1. BaAg2SnSb2 (P-3m1): r²SCAN+rVV10 interband ε2 at 3 eV 14, interband ε2 at 5 eV 5.3
2. Sn2Ga2Ba (No. 139): r²SCAN interband ε2 at 0.5 eV 28, interband ε2 at 0.75 eV 12, interband ε2 at 1 eV 9.0, interband ε2 at 1.25 eV 9.0, interband ε2 at 1.5 eV 15, interband ε2 at 2 eV 28
3. ZnNi4Y (No. 216): r²SCAN interband ε2 at 3 eV 9.6, interband ε2 at 5 eV 8.1
4. RhZr6Te2 (No. 189): r²SCAN interband ε2 at 0.5 eV 44, interband ε2 at 0.75 eV 47, interband ε2 at 1 eV 31, interband ε2 at 1.25 eV 38, interband ε2 at 1.5 eV 32, interband ε2 at 2 eV 24
5. Al2InMgBa (No. 44): r²SCAN interband ε2 at 3 eV 16, interband ε2 at 5 eV 3.9
6. CaCuAgSi2 (I-4m2): r²SCAN interband ε2 at 0.5 eV 18, interband ε2 at 0.75 eV 21, interband ε2 at 1 eV 20, interband ε2 at 1.25 eV 11, interband ε2 at 1.5 eV 10, interband ε2 at 2 eV 7.4
7. Ga4Ir3RuLa2 (No. 115): r²SCAN interband ε2 at 3 eV 13, interband ε2 at 5 eV 7.5
8. Zn2Au4Ni (No. 139): r²SCAN interband ε2 at 0.5 eV 76, interband ε2 at 0.75 eV 96, interband ε2 at 1 eV 84, interband ε2 at 1.25 eV 41, interband ε2 at 1.5 eV 34, interband ε2 at 2 eV 25
9. Sn4CuRh3Sr2 (No. 115): r²SCAN interband ε2 at 3 eV 6.6, interband ε2 at 5 eV 6.4
10. InPt12Hf3 (No. 123): r²SCAN interband ε2 at 0.5 eV 20, interband ε2 at 0.75 eV 18, interband ε2 at 1 eV 15, interband ε2 at 1.25 eV 19, interband ε2 at 1.5 eV 24, interband ε2 at 2 eV 42
11. GaIrRuTa (No. 119): r²SCAN interband ε2 at 3 eV 28, interband ε2 at 5 eV 15
12. AuPdCs2Br6 (No. 139): r²SCAN+rVV10 interband ε2 at 0.5 eV 2.0, interband ε2 at 0.75 eV 5.6, interband ε2 at 1 eV 11, interband ε2 at 1.25 eV 7.3, interband ε2 at 1.5 eV 6.4, interband ε2 at 2 eV 2.9
13. Zn2Cu3Sr3 (No. 63): r²SCAN interband ε2 at 3 eV 5.3, interband ε2 at 5 eV 2.0
14. Y6CTe3Se2 (No. 12): r²SCAN+rVV10 interband ε2 at 3 eV 4.8, interband ε2 at 5 eV 9.5
15. Zn2Ir2Cr (No. 139): r²SCAN interband ε2 at 3 eV 26, interband ε2 at 5 eV 8.9
16. Y6SbP3Se2 (No. 12): r²SCAN interband ε2 at 0.5 eV 3.9, interband ε2 at 0.75 eV 1.5, interband ε2 at 1 eV 1.4, interband ε2 at 1.25 eV 2.6, interband ε2 at 1.5 eV 2.7, interband ε2 at 2 eV 4.7
17. BiNiTi (No. 51): r²SCAN+rVV10 interband ε2 at 3 eV 16, interband ε2 at 5 eV 7.8
18. PdCa6Sr2 (No. 225): r²SCAN interband ε2 at 0.5 eV 63, interband ε2 at 0.75 eV 36, interband ε2 at 1 eV 22, interband ε2 at 1.25 eV 15, interband ε2 at 1.5 eV 11, interband ε2 at 2 eV 5.0
19. In2ZnIr (No. 194): r²SCAN interband ε2 at 0.5 eV 12, interband ε2 at 0.75 eV 14, interband ε2 at 1 eV 15, interband ε2 at 1.25 eV 14, interband ε2 at 1.5 eV 11, interband ε2 at 2 eV 15
20. Sn2Rh4Sr (No. 136): r²SCAN interband ε2 at 3 eV 14, interband ε2 at 5 eV 5.1
21. Nb3TiCa3N8 (No. 166): r²SCAN interband ε2 at 3 eV 9.5, interband ε2 at 5 eV 5.5
22. Pd6B (No. 70): r²SCAN interband ε2 at 3 eV 9.6, interband ε2 at 5 eV 4.6
23. InNiCo2N (No. 123): r²SCAN interband ε2 at 3 eV 12, interband ε2 at 5 eV 15
24. ZnAg3 (No. 194): r²SCAN interband ε2 at 0.5 eV 36, interband ε2 at 0.75 eV 24, interband ε2 at 1 eV 39, interband ε2 at 1.25 eV 16, interband ε2 at 1.5 eV 8.0, interband ε2 at 2 eV 3.5